Calculated properties

Compound	Space group	Case	Theory	Remark	Result
beta-Si₃N₄	P6₃/m, #176	vacancy on the N sublattice, N(2c) site on the C_3 axis, defect charge +1	DFT-r2SCAN	a lower structure may have been missed; this charge state may not be the stable one	radial distance r from the vacancy site to each of the 3 nearest Si atoms 1.74 angstrom
4H-SiC	-	vacancy on the C sublattice, 4H, C(k) site, q = +2	DFT-PBEsol	from a small supercell, whose images affect the defect strongly; a lower structure may have been missed; this charge state may not be the stable one	radial distance r from the vacancy site to each of the 3 nearest Si atoms 1.99 angstrom; distance from the vacancy site to the 4th closest Si atom 2.06 angstrom
c-Si	-	vacancy on the Si sublattice, charge state +2	DFT-r2SCAN	a lower structure may have been missed; this charge state may not be the stable one	radial distance r from the vacancy site to each of the 4 nearest Si atoms 2.39 angstrom